Simulation summary

* Na₂NbNO₆ [R32, no. 155]: SevenNet-l3i5 (machine-learned potential) volume 15.1 Å³ per atom
* MoVS₄ [P6̄m2, no. 187]: DFT (LDA) (remark: doubtful: it includes the strain energy of another functional's geometry) formation energy -1.19 eV per atom